Calculated properties

When Nb2SiC (P6_3/mmc, hexagonal) is calculated with r2SCAN, the net moment is 0.00 μB/atom.